Ga2 In1 Pt8 (C2/m) by r2SCAN -> occupation n_5d per Pt atom 9.0, barycentre of the filled part of the Pt 5d band referenced to the Fermi energy -3.26 eV, occupation n_5s per In atom 1.1, barycentre of the filled part of the In 5s band referenced to the Fermi energy -6.89 eV, occupation n_5p per In atom 2.2, barycentre of the filled part of the In 5p band referenced to the Fermi energy -4.41 eV